At the DFT (r2SCAN) level, C trapped at a vacancy in V [Im-3m] (C next to 6 V) (remark: not checked against measurements; run without spin, though r2SCAN would give the crystal moments) shows a binding energy Eb between the vacancy and the C interstitial (zero-point vibrations omitted, positive if binding is favourable) of 0.36 eV and a vacancy trapping energy of interstitial carbon with zero-point correction (positive when trapping is favorable) of 0.36 eV. According to r2SCAN+rVV10 on rescaled r2SCAN geometries, the C–vacancy complex in Nb [Im-3m] (C next to 6 Nb) (remark: not checked against measurements) has a binding energy Eb between the vacancy and the C interstitial (zero-point vibrations omitted, positive if binding is favourable) of 0.42 eV and a C–vacancy binding energy (relative to interstitial C, positive for attraction, with r2SCAN ZPE correction) of 0.42 eV. At the r2SCAN+rVV10 on rescaled r2SCAN geometries level, the bound C–vacancy pair, with the vacancy on the Ti site, in TiSi [Pnma] (C next to 2 Si and 3 Ti) (remark: not checked against measurements) shows a binding energy Eb between the vacancy and the C interstitial (zero-point vibrations omitted, positive if binding is favourable) of 0.50 eV and a C–vacancy binding energy (relative to interstitial C, positive for attraction, with r2SCAN ZPE correction) of 0.50 eV. According to RPBE on rescaled r2SCAN geometries, C trapped at a vacancy of Ru in RuSi [Pm-3m] (C next to 2 Si and 3 Ru) (remark: not checked against measurements) has a binding energy Eb between the vacancy and the C interstitial (zero-point vibrations omitted, positive if binding is favourable) of 0.91 eV and a C–vacancy binding energy (relative to interstitial C, positive for attraction, with r2SCAN ZPE correction) of 0.92 eV. At the PBEsol on rescaled r2SCAN geometries level, C trapped at a vacancy of Rh in RhAl [Pm-3m] (C next to 4 Al and 1 Rh) (remark: not checked against measurements) shows a binding energy Eb between the vacancy and the C interstitial (zero-point vibrations omitted, positive if binding is favourable) of 1.19 eV and a C–vacancy binding energy (relative to interstitial C, positive for attraction, with r2SCAN ZPE correction) of 1.21 eV. According to PBEsol on rescaled r2SCAN geometries, the bound C–vacancy pair, with the vacancy on the Al site, in RuAl [Pm-3m] (C next to 4 Ru and 1 Al) (remark: not checked against measurements; the lone vacancy reconstructs, with one Ru atom moved from its own site to a site of Al) has a binding energy Eb between the vacancy and the C interstitial (zero-point vibrations omitted, positive if binding is favourable) of 1.17 eV and a C–vacancy binding energy (relative to interstitial C, positive for attraction, with r2SCAN ZPE correction) of 1.20 eV.